First-principles data

| formula | case | method | remark | Fermi level above the amorphous Hf0.5Zr0.5O2 VBM at which charge states -1 and -2 have equal formation energy [eV] |
|---|---|---|---|---|
| H interstitial near the amorphous Hf0.5Zr0.5O2/amorphous SiO2 interface | 4.5 Å from interface 1 in a-Hf0.5Zr0.5O2, bonded to 1 O for q = +2 and to 1 Hf + 1 Zr for q = -2 | r2SCAN meta-GGA | one site in one model; one charge is only metastable; the glass itself may hold the carrier; its depth differs with its charge; the same calculation in HSE06 missed its lab check | 4.39 |